r2SCAN+rVV10//rev-vdW-DF2 gives SiCl4* dissociation to SiCl3* + Cl* at the (111) surface of rhodium (remark: not checked against measurements; the slab's lower magnetic state isn't used) an energy of reaction with all species adsorbed separately of -2.08 eV.
transition-state theory on HSE06-D3(BJ)//r2SCAN+rVV10 predicts that the reaction OH* + Hacac → acac* + H2O (Hacac = acetylacetone (enol)) on amorphous Ta2O5 with 4.7 OH per nm² (1.27 nm² cell, gas at 10 Pa) (remark: r2SCAN+rVV10 missed its lab check on sticking probabilities; one patch of a glass that a learned potential made; the slab has a lower form) has an Arrhenius activation energy for reaction from the adsorbed state (250 °C) of 0.39 eV, a base-10 logarithm of the unimolecular rate constant from the adsorbed state in s⁻¹ at 250 °C of 9.0, a base-10 logarithm of the reverse rate coefficient in s⁻¹ at 250 °C of 12.6 and a decadic logarithm of the reaction probability per incident molecule at 250 °C of 0.0.
BEEF-vdW on rescaled rev-vdW-DF2 geometries gives a single W-for-Ru substitution 4.2 Å under the mixed Al–Ru termination of RuAl(110) (remark: the same calculation in rev-vdW-DF2 missed its lab check on pure metals) an E_sub (W replacing Ru, solid W and Ru as references) of 1.34 eV.
r2SCAN meta-GGA predicts that Al0.67Sc0.33N (wurtzite), Lu content 4.17% of cation sites (zero pressure, one Al30Sc16Lu2N48 SQS) has a static dielectric constant in the c-plane, strain-clamped of 9.65 and a low-frequency dielectric constant for E ∥ c, clamped cell of 13.35.
LAK on r2SCAN geometries gives a Ga atom (bonded to 4 O; 3.95 Å from the defect) at interstitial H (charge -1; as a hydroxyl; nearest metals Ga at 2.3 Å, Zn at 2.4 Å, Ga at 2.5 Å, Ga at 2.6 Å and Ga at 2.7 Å) in amorphous Ga-Zn-O with Ga:Zn = 5:1 (remark: such values missed their lab check; a learned potential made the glass; metals trap two of the electrons, and in HSE06 such forms are almost never as stable as charge +1; includes a lasting rearrangement of the glass) a ⁷¹Ga C_Q of -19.7 MHz.
ωB97X-D3(BJ) gives the reactant complex of the gas-phase oxidative addition Rh(MeCp) + SiH2Cl2 → Rh(SiH2Cl)(MeCp)Cl (multiplicity = 3) a Si-Cl internuclear distance for the bond broken in going from reactants to products of 2.08 Å, a Si-Cl Mayer bond order (bond broken by the reaction) of 1.07, a d(Rh–Si) for the bond formed by the reaction of 2.28 Å, a Rh-Si Mayer bond order (bond formed by the reaction) of 0.85, a d(Rh–Cl) for the bond formed by the reaction of 3.30 Å and a Rh-Cl Mayer bond order (bond formed by the reaction) of 0.08.
HSE06 hybrid DFT gives O interstitial in 3:1:1 (In:Ga:Zn) amorphous In-Ga-Zn oxide (at a site where it rests at charge 0 as a peroxide ion, with O bonded to Ga at 1.95 Å, Zn at 2.14 Å, In at 2.30 Å, and O bonded to Zn at 2.09 Å, In at 2.26 Å, In at 2.43 Å) (remark: a learned potential made the glass; not checked against measurements, and a related check on crystals missed; a single hole may be bound too weakly; one site in one model; includes a lasting rearrangement of the glass) an E_c − ε(-1/0) of 0.40 eV, an E_c − ε(-2/-1) of 1.19 eV, an ε(-1/0) − E_v of 1.82 eV and an ε(-2/-1) − E_v of 1.03 eV.
r2SCAN meta-GGA gives Mo_i at the 30° Shockley partial in Si (space group Fd-3m, no. 227) (Burgers vector 1/6⟨112⟩, line along ⟨110⟩, glide plane (111), core structure: glide set, with its core atoms paired along the line, one defect per 15.4 Å of line) (remark: this method missed its lab check) an E_b to the dislocation (q = 0, E_b > 0 attractive) of 0.09 eV and an E_b to the dislocation (q = +1, E_b > 0 attractive) of 0.16 eV.